We ran r2SCAN on SrMnPuO6 (space group P-31c) and found that its magnetic moment is 0.6 μB/atom. When Ti2CoB2 (space group P4/mbm) is calculated with r2SCAN, the magnetic moment is 0.2 μB/atom.